Calculated properties

- Li5GaN2Te (P4/mmm), Sb substituting for Te, 1 in 4: GGA-PBE (remark: doubtful: it includes the strain energy of another functional's geometry) substitution energy E_sub 1.67 eV
- In4P3As (R3m), Cd substituting for In (site 4 of 4), 1 in 16: r²SCAN substitution energy E_sub 1.14 eV
- HfZrTiN₃ (P3m1), Mn-on-Ti substitution, 1 out of 4: GGA-PBE (remark: doubtful) substitution energy E_sub 3.63 eV
- D019 WCo₃ (P6₃/mmc), vanadium-on-W substitution, 1 out of 6: GGA-PBE substitution energy E_sub -0.38 eV
- OsO3 (Pm-3m), H substituting for O, 1 in 24: LDA (remark: doubtful: it includes the strain energy of another functional's geometry) substitution energy E_sub 2.84 eV
- MgCdSn₂O₆ (R3), Sb-on-Cd substitution, 1 out of 4: GGA-PBE (remark: doubtful: it includes the strain energy of another functional's geometry) substitution energy E_sub 1.73 eV
- TiNb₂N₃ (P2₁/m), vanadium-on-Ti substitution, 1 out of 4: MACE-MPA-0 (machine-learned potential) substitution energy E_sub 1.91 eV
- Al₂NP (R3m), Ge-on-P substitution, 1 out of 7: GGA-PBE substitution energy E_sub 2.31 eV
- TiSiC₂ (P3m1), In-on-Ti substitution (site 2 of 3), 1 out of 9: GGA-PBEsol substitution energy E_sub 3.37 eV
- TaWS₂Se₂ (P3m1), Cl-on-S substitution (next to 3 W), 1 out of 8: PET-MAD-S 1.6 (machine-learned potential) (remark: doubtful: it includes the strain energy of another functional's geometry) substitution energy E_sub 0.82 eV
- GeSi6 (Cm), As substituting for Ge (site 2 of 2), 1 in 6: GGA-PBEsol (remark: doubtful: it relaxed to a cell whose proportions differ from the given one's by over 8%) substitution energy E_sub 0.47 eV
- NbW₂ReS₈ (Pmm2), Mo-on-W substitution (site 2 of 2), 1 out of 4: rev-vdW-DF2 substitution energy E_sub -0.23 eV
- Ga₂OSTe (Imm2), As-on-Te substitution (site 2 of 2), 1 out of 6: GGA-PBE (remark: doubtful: it includes the strain energy of another functional's geometry) substitution energy E_sub 1.24 eV
- rock-salt NaCl (Fm-3m), Se-on-Cl substitution, 1 out of 16: MACE-MPA-0 (machine-learned potential) substitution energy E_sub 3.23 eV
- ordered Ge₁.₅Si₁.₅N₄ (R-3m), S-on-N substitution (next to 3 Ge and 1 Si), 1 out of 16: MACE-MPA-0 (machine-learned potential) substitution energy E_sub 3.97 eV
- NbW₂SnS₈ (P-6m2), Se-on-S substitution (site 2 of 4), 1 out of 24: LDA (remark: doubtful: it includes the strain energy of another functional's geometry) substitution energy E_sub 0.79 eV
- ordered W₀.₂₅Mo₀.₇₅S₂ (Imm2), Fe-on-Mo substitution (site 1 of 2), 1 out of 6: rev-vdW-DF2 substitution energy E_sub 2.84 eV
- LuAl₃ (P6₃/mmc), Zn-on-Al substitution, 1 out of 18: GGA-PBEsol substitution energy E_sub 0.12 eV
- W₂MoN₃ (P-6m2), Sb-on-W substitution, 1 out of 8: r²SCAN substitution energy E_sub -0.10 eV
- MoReS₃Se (P3m1), As-on-Se substitution, 1 out of 4: PBE+D3(BJ) (remark: doubtful: the cells may differ in a second way, such as a distortion that only some of them made, so their differences needn't come from the stated change) substitution energy E_sub -0.37 eV
- ordered Hf₀.₂₅Zr₀.₇₅C (Cmmm), Y-on-Hf substitution, biaxial ε∥ = -2.4% on (110), doping level 1/4: PET-OMat-S (machine-learned potential) substitution energy E_sub 2.28 eV
- KMgScN₂ (P-4m2), In-on-Mg substitution, 1 out of 8: MACE-MPA-0 (machine-learned potential) substitution energy E_sub 1.73 eV
- Ca6Pb2NSe (Fm-3m), Cl substituting for Se, 1 in 4: GGA-PBEsol substitution energy E_sub -0.76 eV
- AlBN₂ (P3m1), Mg-on-Al substitution, 1 out of 9: vdW-DF-C09 (remark: doubtful: it includes the strain energy of another functional's geometry) substitution energy E_sub 3.54 eV
- Sr₃CrN₃ (P6₃/m), Cu-on-Cr substitution, 1 out of 4: GGA-PBEsol substitution energy E_sub 2.90 eV
- In₅GaPAs₅ (P3m1), Ge-on-As substitution (site 2 of 5), 1 out of 15: SevenNet-0 (machine-learned potential) substitution energy E_sub 0.67 eV
- Cu₃SSe₂ (Cmcm), P-on-Se substitution, 1 out of 12: PBE+D3(BJ) (remark: doubtful: it includes the strain energy of another functional's geometry) substitution energy E_sub 0.37 eV
- W₃MoS₅Se₃ (Cm), Bi-on-Se substitution (site 1 of 3), 1 out of 6: LDA (remark: doubtful: it includes the strain energy of another functional's geometry) substitution energy E_sub 2.40 eV
- PtPdSe₃S (P2₁), Cl-on-S substitution, 1 out of 4: LDA (remark: doubtful: it includes the strain energy of another functional's geometry) substitution energy E_sub -0.27 eV
- TaWMo₂ (Fm-3m), Fe-on-Mo substitution, 1 out of 16: MACE-MPA-0 (machine-learned potential) substitution energy E_sub 0.58 eV
- filled skutterudite LaFe₄P₁₂, S-on-P substitution, 1 out of 24: r²SCAN (remark: doubtful: it includes the strain energy of another functional's geometry) substitution energy E_sub -0.51 eV
- cubic SrTiO₃, S-on-O substitution, 1 out of 24: GGA-PBE (remark: doubtful: it includes the strain energy of another functional's geometry) substitution energy E_sub 4.45 eV